r²SCAN gives an Pd atom occupying an Mo site in amorphous Mo$_{2}$C (sample mean, one value per site) (remark: not checked against measurements; a learned potential made the glass; sites were chosen for an easy hop of the host's atom) a binding energy to a neighboring Mo vacancy (positive = attractive) of 0.48 eV.